DFT results

[r²SCAN] alpha-Al2O3, La incorporated on the Al sublattice paired with an Al-site vacancy (remark: La_Al–v_Al(0) can rearrange into a lower defect; the host may rearrange around La_Al–v_Al(0); La_Al–v_Al can rearrange into a lower defect; v_Al can rearrange into a lower defect): pair binding energy (La_Al (q = 0) + V_Al (q = 0) ⇌ (La_Al-V_Al) (q = 0), > 0 is attractive) = 2.12 eV
[HSE06] CaF2 [Fm-3m], Y on Ca's site next to a vacancy of Ca: pair binding energy (Y_Ca (q = +1) + V_Ca (q = -1) ⇌ (Y_Ca-V_Ca) (q = 0), > 0 is attractive) = 0.74 eV, pair binding energy (Y_Ca (q = +1) + V_Ca (q = -2) ⇌ (Y_Ca-V_Ca) (q = -1), > 0 is attractive) = 1.05 eV
[HSE06] quartz (SiO2) [P3221], As incorporated on the Si sublattice paired with C incorporated on the O sublattice (remark: As_Si–C_O(+4) may not be converged; As_Si–C_O can rearrange into a lower defect; the host may rearrange around As_Si–C_O(+4)): pair binding energy (As_Si (q = +1) + C_O (q = +2) + h⁺ ⇌ (As_Si-C_O) (q = +4), > 0 is attractive) = 0.05 eV
[PBE0] ordered Hf0.5Zr0.5O2 [Pc], F incorporated on the O sublattice paired with a Hf-site vacancy, long-range-ordered alloy (remark: the host may rearrange around F_O–v_Hf(0); F_O–v_Hf can rearrange into a lower defect; the host may rearrange around v_Hf(-1); v_Hf can rearrange into a lower defect): pair binding energy (F_O (q = +1) + V_Hf (q = -1) ⇌ (F_O-V_Hf) (q = 0), > 0 is attractive) = 0.94 eV
[PBE0] InGaZnO4 [P2/m], Al on Ga's site next to interstitial H, an ordered alloy: pair binding energy (Al_Ga (q = 0) + H_i (q = +1) ⇌ (Al_Ga-H_i) (q = +1), > 0 is attractive) = 0.03 eV
[r²SCAN] ZB InP, Sn incorporated on the In sublattice paired with an In-site vacancy (remark: Sn_In–v_In can rearrange into a lower defect; v_In can rearrange into a lower defect): pair binding energy (Sn_In (q = +1) + V_In (q = -2) ⇌ (Sn_In-V_In) (q = -1), > 0 is attractive) = 0.68 eV, pair binding energy (Sn_In (q = +1) + V_In (q = -3) ⇌ (Sn_In-V_In) (q = -2), > 0 is attractive) = 0.90 eV
[HSE06] monoclinic ZrO2 [P21/c], Ge on Zr's site next to Sr on Zr's site (remark: the host may rearrange around Ge_Zr–Sr_Zr(+1); a lower state of Ge_Zr–Sr_Zr(+1) may be missing; the host may rearrange around Sr_Zr(0)): pair binding energy (Ge_Zr (q = +1) + Sr_Zr (q = 0) ⇌ (Ge_Zr-Sr_Zr) (q = +1), > 0 is attractive) = 1.12 eV
[HSE06] zinc-blende GaP, interstitial H paired with interstitial H: pair binding energy (p-type limit, E_F = E_v, > 0 is attractive) = -0.32 eV, pair binding energy (E_F = E_v + E_g/2, > 0 is attractive) = 1.92 eV, pair binding energy (n-type limit, E_F = E_c, > 0 is attractive) = 0.37 eV, pair binding energy (neutral pair from neutral constituents, > 0 is attractive) = 2.93 eV
[PBE0] m-HfO2, C incorporated on the O sublattice paired with Sr incorporated on the Hf sublattice (remark: the host may rearrange around C_O–Sr_Hf(+1)): pair binding energy (C_O (q = +3) + Sr_Hf (q = -2) ⇌ (C_O-Sr_Hf) (q = +1), > 0 is attractive) = 2.10 eV
[HSE06] wurtzite AlN, Hf incorporated on the Al sublattice paired with Hf incorporated on the Al sublattice: pair binding energy (Hf_Al (q = +1) + Hf_Al (q = +1) ⇌ (Hf_Al-Hf_Al) (q = +2), > 0 is attractive) = -0.56 eV, pair binding energy (Hf_Al (q = 0) + Hf_Al (q = +1) ⇌ (Hf_Al-Hf_Al) (q = +1), > 0 is attractive) = 0.78 eV, pair binding energy (Hf_Al (q = 0) + Hf_Al (q = 0) ⇌ (Hf_Al-Hf_Al) (q = 0), > 0 is attractive) = 1.31 eV, pair binding energy (Hf_Al (q = -1) + Hf_Al (q = 0) ⇌ (Hf_Al-Hf_Al) (q = -1), > 0 is attractive) = 1.72 eV, pair binding energy (Hf_Al (q = -1) + Hf_Al (q = -1) ⇌ (Hf_Al-Hf_Al) (q = -2), > 0 is attractive) = 1.63 eV
[HSE06] zircon-type ZrSiO4, F incorporated on the O sublattice paired with a Si-site vacancy (remark: F_O–v_Si can rearrange into a lower defect; the host may rearrange around v_Si(-1); v_Si can rearrange into a lower defect): pair binding energy (F_O (q = +1) + V_Si (q = -1) ⇌ (F_O-V_Si) (q = 0), > 0 is attractive) = 2.45 eV
[HSE06] zincite (ZnO), Ga incorporated on the Zn sublattice paired with In incorporated on the Zn sublattice: pair binding energy (Ga_Zn (q = +1) + In_Zn (q = +1) ⇌ (Ga_Zn-In_Zn) (q = +2), > 0 is attractive) = -0.49 eV